amorphous In-Ga-Zn oxide (In:Ga:Zn = 3:2:1), O atom (bonded to 4 In at 2.10 to 2.64 Å), defect-free, quenched sample 8 | HSE06 on r2SCAN geometries (remark: such values missed their lab check; a learned potential made the glass) | ¹⁷O quadrupolar coupling constant C_Q: 3.33 MHz
In2O3 in the amorphous phase, O atom (bonded to 4 In at 2.05 to 2.28 Å), defect-free, quenched sample 5 | HSE06 on r2SCAN geometries (remark: such values missed their lab check; a learned potential made the glass) | ¹⁷O quadrupolar coupling constant C_Q: 2.80 MHz
a-InGaZnO (In:Ga:Zn = 5:1:6), O atom (bonded to 2 In, 1 Ga and 1 Zn; 2.40 Å from the defect) at an O vacancy holding one H (charge -1; as H on metal; the missing O was bonded to 3 In and 1 Ga; nearest metals In at 2.2 Å, In at 2.6 Å, Ga at 2.7 Å, In at 2.8 Å and In at 3.3 Å) | r²SCAN (remark: such values missed their lab check; a learned potential made the glass; it may ionize in a larger cell; metals trap two of the electrons, and in HSE06 such forms are almost never as stable as charge +1) | ¹⁷O quadrupolar coupling constant C_Q: -3.50 MHz | η (EFG): 0.34
amorphous In-Zn oxide (In:Zn = 1:1), O atom (bonded to 3 In and 1 Zn at 1.94 to 2.24 Å), defect-free, quenched sample 6 | HSE06 on r2SCAN geometries (remark: such values missed their lab check; a learned potential made the glass) | ¹⁷O quadrupolar coupling constant C_Q: 2.64 MHz
amorphous Ga-Zn mixed oxide with a molar Ga-to-Zn ratio of 1:5, O atom (bonded to 1 Ga and 3 Zn at 1.83 to 2.14 Å), defect-free, quenched sample 3 | HSE06 on r2SCAN geometries (remark: such values missed their lab check; a learned potential made the glass) | ¹⁷O quadrupolar coupling constant C_Q: -2.73 MHz
amorphous In-Ga oxide (In:Ga = 1:5), O atom (bonded to 1 In and 2 Ga; 2.70 Å from the defect) at interstitial H (charge -1; as a hydroxyl; nearest metals Ga at 2.6 Å, In at 2.7 Å, Ga at 2.8 Å, Ga at 3.1 Å and Ga at 3.2 Å) | r²SCAN (remark: such values missed their lab check; a learned potential made the glass; metals trap two of the electrons, and in HSE06 such forms are almost never as stable as charge +1; includes a lasting rearrangement of the glass) | ¹⁷O quadrupolar coupling constant C_Q: 5.55 MHz | η (EFG): 0.52
amorphous Ga-Zn mixed oxide with a molar Ga-to-Zn ratio of 2:1, O atom (bonded to 2 Ga and 1 Zn; 2.34 Å from the defect) at an O vacancy (charge +2; the missing O was bonded to 3 Ga; nearest metals Ga at 2.1 Å, Ga at 2.1 Å, Ga at 2.6 Å, Ga at 2.8 Å and Zn at 2.9 Å) | LAK on r2SCAN geometries (remark: such values missed their lab check; a learned potential made the glass) | ¹⁷O quadrupolar coupling constant C_Q: 5.29 MHz
a-InGaZnO4 model prepared by cooling at 3 K/ps, O atom (bonded to 2 Ga and 1 Zn; 2.84 Å from the defect) at an O vacancy holding one H (charge +1; as H on metal; the missing O was bonded to 1 In, 1 Ga and 1 Zn; nearest metals Ga at 1.9 Å, Zn at 1.9 Å, In at 2.2 Å, Ga at 3.5 Å and Ga at 3.5 Å) | r²SCAN (remark: such values missed their lab check; a learned potential made the glass) | ¹⁷O quadrupolar coupling constant C_Q: 5.27 MHz | η (EFG): 0.35